formula	theory	R_Pt–Cl (reacting bond in reactant 1) [Å]	MBO(Pt–Cl) for the reacting bond in the first reactant	Hirshfeld charge of Pt in the first reactant [e]	H–O bond length (reacting bond, second reactant) [Å]	H–O Mayer bond order in the second reactant (reacting bond)
homogeneous gas-phase protolytic reaction between PtCl2(CO)2 and CH3CH2OH producing Pt(CH3CH2O)Cl(CO)2 and HCl	ωB97X-D3(BJ)	2.28	0.81	0.33	0.96	0.98